Simulation summary

formula & space group & functional & DOS near E_F (about ±0.4 eV) [states/eV per atom] \\
\hline
TeZr & No. 187 & optB86b-vdW & 0.282 \\